Calculated properties

At the r2SCAN+rVV10 + transition-state theory with a kT/h prefactor level, an O dangling bond (backed by one Si) near the interface of SiO2 on Si(001) (model 3) (5.3 Å into the amorphous SiO2 from interface 1, total charge 0, reaction: O-H + H′2 → O-H′ + HH′) (remark: one path at one site in one model; the same calculation in HSE06 missed its lab check) shows a log10 of the zero-point-corrected forward rate per second (at 125 °C) of -21.0 and a log10 of the zero-point-corrected forward rate per second (at 400 °C) of -6.9.